Simulation summary

compound  space group  case  method  remark  isotropic hyperfine parameter a for ¹⁷O [MHz]  uniaxial hyperfine constant b of the oxygen-17 nucleus (A∥ = a + 2b) [MHz]  eQV_zz/h at the ¹⁷O nucleus [MHz]  Voronoi spin population of the atom [electrons]
baddeleyite-type HfO2  -  (N_O + N_O) complex, charge -1, spin 1/2, on the O site with 4 Hf at a mean 2.20 Å and the O site with 4 Hf at a mean 2.20 Å, about Ci symmetry, nucleus: O with 3 Hf at 2.04 to 2.12 Å, 4.29 Å from the atom with the most spin, mean of 2 alike  DD-PBE0 on HSE06 geometries  this charge is never the stable one  -2.06  -0.77  -0.80  0.004
α-quartz SiO2  P3221  B on Si's site next to B on Si's site, charge -1, spin 1/2, about C1 symmetry, nucleus: O with 1 B at 1.43 Å and 1 Si at 1.59 Å, 2.39 Å from the atom with the most spin  PBEsol on HSE06 geometries  -  -1.61  -15.9  -5.77  0.095